- Ne–Tc pair (neutral atoms, isolated), lowest-energy electronic solution found, head-on encounter, energy as ECM: scalar-relativistic LDA (remark: not checked against measurements) distance of closest approach (at 1000 eV) 0.4753 Å, distance of closest approach (at 3000 eV) 0.3109 Å
- Mg–Ru pair (neutral atoms, isolated), lowest-energy electronic solution found, head-on encounter, energy as ECM: scalar-relativistic r²SCAN (remark: not checked against measurements) distance of closest approach (at 1 eV) 1.894 Å, distance of closest approach (at 3 eV) 1.739 Å, distance of closest approach (at 10 eV) 1.498 Å, distance of closest approach (at 30 eV) 1.250 Å, distance of closest approach (at 100 eV) 0.979 Å, distance of closest approach (at 300 eV) 0.731 Å
- C–Ni pair (neutral atoms, isolated), lowest-energy electronic solution found, head-on encounter, energy as ECM: scalar-relativistic r²SCAN (remark: not checked against measurements) distance of closest approach (at 1000 eV) 0.342 Å, distance of closest approach (at 3000 eV) 0.2119 Å
- an isolated pair of neutral He and Cu atoms, lowest electronic state found, head-on collision, by centre-of-mass energy: scalar-relativistic r²SCAN (remark: not checked against measurements) distance of closest approach (at 1000 eV) 0.223 Å, distance of closest approach (at 3000 eV) 0.1239 Å
- Os–Pt pair (neutral atoms, isolated), lowest-energy electronic solution found, head-on encounter, energy as ECM: scalar-relativistic PBE0 (remark: not checked against measurements; lacks spin-orbit coupling, which matters here) distance of closest approach (at 1 eV) 1.845 Å, distance of closest approach (at 3 eV) 1.783 Å, distance of closest approach (at 10 eV) 1.644 Å, distance of closest approach (at 30 eV) 1.459 Å, distance of closest approach (at 100 eV) 1.228 Å, distance of closest approach (at 300 eV) 1.007 Å
- an isolated pair of neutral B and K atoms, lowest electronic state found, head-on collision, by centre-of-mass energy: scalar-relativistic MP2 (remark: not checked against measurements) distance of closest approach (at 1000 eV) 0.2993 Å, distance of closest approach (at 3000 eV) 0.1718 Å
- Mn–Cs pair (neutral atoms, isolated), lowest-energy electronic solution found, head-on encounter, energy as ECM: scalar-relativistic MP2 (remark: not checked against measurements; less sure, as one determinant describes the pair poorly) distance of closest approach (at 3 eV) 2.213 Å
- Mo–Pt pair (neutral atoms, isolated), lowest-energy electronic solution found, head-on encounter, energy as ECM: scalar-relativistic r²SCAN (remark: not checked against measurements) distance of closest approach (at 300 eV) 0.959 Å, distance of closest approach (at 1000 eV) 0.728 Å, distance of closest approach (at 3000 eV) 0.533 Å
- Hg–Pb pair (neutral atoms, isolated), lowest-energy electronic solution found, head-on encounter, energy as ECM: scalar-relativistic r²SCAN (remark: not checked against measurements) distance of closest approach (at 300 eV) 1.074 Å, distance of closest approach (at 1000 eV) 0.814 Å, distance of closest approach (at 3000 eV) 0.608 Å
- Si–Co pair (neutral atoms, isolated), lowest-energy electronic solution found, head-on encounter, energy as ECM: scalar-relativistic MP2 (remark: not checked against measurements; far from CCSD(T), as second order isn't enough) distance of closest approach (at 1 eV) 1.439 Å, distance of closest approach (at 3 eV) 1.389 Å, distance of closest approach (at 10 eV) 1.266 Å, distance of closest approach (at 30 eV) 1.089 Å
- He–Rh pair (neutral atoms, isolated), lowest-energy electronic solution found, head-on encounter, energy as ECM: scalar-relativistic MP2 (remark: not checked against measurements) distance of closest approach (at 3000 eV) 0.1519 Å
- an isolated pair of neutral Cl and As atoms, lowest electronic state found, head-on collision, by centre-of-mass energy: scalar-relativistic LDA (remark: not checked against measurements) distance of closest approach (at 1 eV) 1.621 Å, distance of closest approach (at 3 eV) 1.562 Å, distance of closest approach (at 10 eV) 1.432 Å, distance of closest approach (at 30 eV) 1.246 Å, distance of closest approach (at 100 eV) 0.984 Å, distance of closest approach (at 300 eV) 0.731 Å
- an isolated pair of neutral Mn and As atoms, lowest electronic state found, head-on collision, by centre-of-mass energy: scalar-relativistic r²SCAN (remark: not checked against measurements) distance of closest approach (at 1000 eV) 0.544 Å, distance of closest approach (at 3000 eV) 0.384 Å
- P–Ru pair (neutral atoms, isolated), lowest-energy electronic solution found, head-on encounter, energy as ECM: scalar-relativistic ωB97M-V (remark: not checked against measurements) distance of closest approach (at 1 eV) 1.603 Å, distance of closest approach (at 3 eV) 1.542 Å, distance of closest approach (at 10 eV) 1.412 Å, distance of closest approach (at 30 eV) 1.232 Å, distance of closest approach (at 100 eV) 0.999 Å, distance of closest approach (at 300 eV) 0.774 Å
- Ga–Pd pair (neutral atoms, isolated), lowest-energy electronic solution found, head-on encounter, energy as ECM: scalar-relativistic Hartree-Fock (remark: not checked against measurements) distance of closest approach (at 1000 eV) 0.621 Å, distance of closest approach (at 3000 eV) 0.4502 Å
- C–Ar pair (neutral atoms, isolated), lowest-energy electronic solution found, head-on encounter, energy as ECM: scalar-relativistic ωB97M-V (remark: not checked against measurements) distance of closest approach (at 1 eV) 1.787 Å, distance of closest approach (at 3 eV) 1.489 Å, distance of closest approach (at 10 eV) 1.202 Å, distance of closest approach (at 30 eV) 0.977 Å, distance of closest approach (at 100 eV) 0.743 Å, distance of closest approach (at 300 eV) 0.510 Å